Calculated properties

orthorhombic Ti2Si3C5 (space group Imm2), neutral interstitial H atom, 50-atom cell, from the pure elements / DFT (r2SCAN) / defect formation energy: 0.6 eV